1. AgTi$_2$ in I4/mmm, no. 139, Si$_{\mathrm{Ti}}$ center, on 1 of 18 sublattice sites: LDA (remark: doubtful: it includes the strain energy of another functional's geometry) energy of substitution -0.78 eV
2. AlIn$_3$Pd$_4$ in R3, no. 146, Cd$_{\mathrm{In}}$ center, on 1 of 12 sublattice sites: r2SCAN+SOC (remark: doubtful: it includes the strain energy of another functional's geometry) energy of substitution 0.55 eV
3. SnSb$_2$Te$_4$ in R$\bar{3}$m, no. 166, Nb$_{\mathrm{Sb}}$ center, on 1 of 8 sublattice sites: rVV10 energy of substitution 0.34 eV
4. Hf4SbAs2P in P-6m2, Sn substituting for Sb, 1 in 4: PET-OMAD-S (machine-learned potential) energy of substitution 0.51 eV
5. pyrochlore lanthanum stannate, Ge$_{\mathrm{O}}$ center (next to 2 Sn), on 1 of 28 sublattice sites: LDA (remark: doubtful: it includes the strain energy of another functional's geometry) energy of substitution 9.09 eV
6. MgTe (magnesium telluride) in R3m, no. 160, Se$_{\mathrm{Te}}$ center (site 1 of 3), on 1 of 21 sublattice sites: PBEsol energy of substitution -0.69 eV
7. In$_2$CuPSe$_2$ in I$\bar{4}$m2, no. 119, Zn$_{\mathrm{Cu}}$ center, on 1 of 5 sublattice sites: PET-OMAD-S+D3(BJ) (machine-learned potential) energy of substitution -0.53 eV
8. GeSb$_2$Te$_4$ (GST124) in R$\bar{3}$m, no. 166, I$_{\mathrm{Te}}$ center (next to 3 Ge and 3 Te), on 1 of 16 sublattice sites: PBEsol energy of substitution -0.44 eV
9. Cd4Zn2S3Te3 in P3m1, Hg substituting for Cd (site 2 of 4), 1 in 12: PET-OMat-S (machine-learned potential) energy of substitution 0.92 eV
10. Zn$_2$AgAu$_2$Ca in P$\bar{3}$m1, no. 164, Li$_{\mathrm{Zn}}$ center, on 1 of 12 sublattice sites: r2SCAN+D3(BJ)-ATM energy of substitution -0.26 eV
11. chalcopyrite cadmium silicon phosphide, Cu$_{\mathrm{Cd}}$ center, on 1 of 8 sublattice sites: PET-OMAD-S (machine-learned potential) energy of substitution 0.34 eV
12. Sn$_4$SbAs$_2$ in I$\bar{4}$2m, no. 121, Cd$_{\mathrm{Sb}}$ center, on 1 of 5 sublattice sites: HSE06 energy of substitution -0.41 eV
13. AlAgSSe in I2$_1$2$_1$2$_1$, no. 24, Mg$_{\mathrm{Al}}$ center, on 1 of 8 sublattice sites: r2SCAN energy of substitution 0.71 eV
14. Sb$_2$AsS$_2$ in C2/m, no. 12, Be$_{\mathrm{As}}$ center, on 1 of 6 sublattice sites: r2SCAN+D3(BJ)-ATM+SOC energy of substitution 1.68 eV
15. Nb$_3$S$_4$ in P6$_3$/m, no. 176, vanadium substitutional on Nb, on 1 of 12 sublattice sites: r2SCAN+SOC (remark: doubtful: it includes the strain energy of another functional's geometry) energy of substitution 0.47 eV
16. Mg$_2$SiO$_4$ (magnesium orthosilicate) in P$\bar{3}$m1, no. 164, Rh$_{\mathrm{Mg}}$ center (site 1 of 2), on 1 of 12 sublattice sites: PBEsol energy of substitution 6.72 eV
17. Zn$_8$S$_3$Se$_3$Te$_2$ in P3m1, no. 156, Sb$_{\mathrm{Te}}$ center (site 1 of 2), on 1 of 6 sublattice sites: r2SCAN energy of substitution 1.40 eV
18. rutile stannic oxide in P4$_2$/mnm, no. 136, Zr$_{\mathrm{Sn}}$ center, on 1 of 16 sublattice sites: r2SCAN energy of substitution -5.21 eV
19. Cd3Sn4HgTe8 in C2/m, In substituting for Sn (site 1 of 2), 1 in 8: TM (remark: doubtful: it includes the strain energy of another functional's geometry) energy of substitution -0.11 eV
20. Cu$_8$ZrMg$_3$ in P3m1, no. 156, Zn$_{\mathrm{Cu}}$ center (site 1 of 4), on 1 of 24 sublattice sites: r2SCAN+rVV10 (remark: doubtful: it includes the strain energy of another functional's geometry) energy of substitution -0.31 eV
21. Cd$_4$SeTe$_3$ in Pc, no. 7, Bi$_{\mathrm{Te}}$ center (site 2 of 3), on 1 of 12 sublattice sites: PET-OMat-S (machine-learned potential) energy of substitution 1.75 eV
22. Al$_2$In$_6$P$_5$Sb$_3$ in Pm, no. 6, Ga$_{\mathrm{In}}$ center (site 5 of 6), on 1 of 12 sublattice sites: optPBE-vdW energy of substitution 0.00 eV
23. Cu$_2$GeTe$_3$ (copper germanium telluride) in Cm, no. 8, Pd$_{\mathrm{Cu}}$ center, on 1 of 10 sublattice sites: r2SCAN energy of substitution 0.07 eV
24. C40 tantalum disilicide in P6$_4$22, no. 181, La$_{\mathrm{Ta}}$ center, on 1 of 18 sublattice sites: PBEsol energy of substitution 3.67 eV
25. Ga$_2$Ti$_6$P in P$\bar{6}$2m, no. 189, Mn$_{\mathrm{Ti}}$ center (12-fold site), on 1 of 18 sublattice sites: PBEsol energy of substitution 0.42 eV
26. Ag$_8$LaTe$_6$ in R$\bar{3}$, no. 148, Au$_{\mathrm{Ag}}$ center (7-fold site), on 1 of 16 sublattice sites: vdW-DF-C09 (remark: doubtful: it includes the strain energy of another functional's geometry) energy of substitution 0.13 eV
27. Ga$_3$ZnLa in I4mm, no. 107, Al$_{\mathrm{Ga}}$ center (5-fold site), on 1 of 15 sublattice sites: r2SCAN energy of substitution 0.24 eV
28. Zr$_5$HfN$_5$ in P$\bar{1}$, no. 2, Sn$_{\mathrm{Zr}}$ center (site 3 of 3), on 1 of 15 sublattice sites: HSE06 energy of substitution 5.68 eV
29. YLaP$_2$ in P4/mmm, no. 123, Ba$_{\mathrm{Y}}$ center, on 1 of 8 sublattice sites: PBEsol energy of substitution 2.00 eV
30. SnIn$_2$AgAu$_2$ in P$\bar{4}$m2, no. 115, Zn$_{\mathrm{Au}}$ center, on 1 of 8 sublattice sites: OFR2 (remark: doubtful: it includes the strain energy of another functional's geometry) energy of substitution 0.57 eV
31. TiRuSi in Pnma, Ge substituting for Si, 1 in 8: optB88-vdW (remark: doubtful: it includes the strain energy of another functional's geometry) energy of substitution 0.70 eV
32. Cu2Sb-type manganese aluminum germanide in P4/nmm, no. 129, Sb$_{\mathrm{Al}}$ center, on 1 of 8 sublattice sites: rVV10 (remark: doubtful: it includes the strain energy of another functional's geometry) energy of substitution 1.77 eV